compound  space group  case  method  result
cubic Laves phase TaCo$_{2}$  -  T = 300 K  r2SCAN meta-GGA  third- to second-order force ratio F$_{3}$/F$_{2}$ in percent at classical thermal displacements 11; four-phonon percentage of the total scattering rate of heat-carrying phonons 5; wave-like tunneling share of κ$_{L}$ in percent 2
CuGeF5  Immm  -  HSE06 hybrid DFT  electronic part of the relative permittivity (ε$_{el}$) 2.44; refractive index (RI) 1.56; birefringence δ 0.066; reflectivity below the band gap 0.048; α$_{e}$ 7.08 Å³ per formula unit
InPSe2S2  C2  -  r2SCAN+rVV10 and r2SCAN  electron Fröhlich coupling constant 1.43; E$_{b}$ (electron polaron) 35 meV; e⁻ polaron eff. mass 1.1 m0; Frohlich coupling strength for holes 1.28; polaron binding energy E$_{p}$ (holes) 31 meV; hole effective mass including the polaron correction 0.88 m0
HfH$_{2}$Te  R3m  -  r2SCAN meta-GGA  Hf c-axis RMS displacement at 298 K 0.063 Å; 298 K rms displacement ⟨u_⊥c²⟩^(1/2) of hafnium atoms 0.070 Å; H c-axis RMS displacement at 298 K 0.158 Å; 298 K rms displacement ⟨u_⊥c²⟩^(1/2) of hydrogen atoms 0.147 Å; Te c-axis RMS displacement at 298 K 0.064 Å; 298 K rms displacement ⟨u_⊥c²⟩^(1/2) of tellurium atoms 0.071 Å